Q: What does RPBE + a wind-force scattering model give for the exchange of a solute Co atom with a neighboring Ag vacancy in Ag (silver) (space group Fm-3m) (2.9 Å hop along (0, 0.5, 0.5) in fractional coordinates) (remark: the same calculation in r2SCAN missed its lab check; rough, as its electronic state may switch along the path; the functionals differ widely)?
A: The electromigration wind-force coefficient K, Z*<sub>wind</sub> × ρ, with j parallel to the jump vector (negative = force in the direction of electron flow) is -154 uOhm cm.

Q: What does RPBE + a wind-force scattering model give for the exchange of a solute Zn atom with a neighboring Ru vacancy in Ru (ruthenium) (space group P6<sub>3</sub>/mmc) (2.7 Å hop along (1, 1, 0) in fractional coordinates) (remark: the same calculation in r2SCAN missed its lab check; its sign is often wrong in transition metals)?
A: The electromigration wind-force coefficient K, Z*<sub>wind</sub> × ρ, with j parallel to the jump vector (negative = force in the direction of electron flow) is 38 uOhm cm.

Q: What does r2SCAN + a wind-force scattering model give for the exchange of a solute Pd atom with a neighboring Ir vacancy in Ir (iridium) (space group Fm-3m) (2.72 Å hop along (0, 0.5, 0.5) in fractional coordinates) (remark: this method missed its lab check; the calculated sign isn't robust; its sign is often wrong in transition metals)?
A: The electromigration wind-force coefficient K, Z*<sub>wind</sub> × ρ, with j parallel to the jump vector (negative = force in the direction of electron flow) is -8 uOhm cm.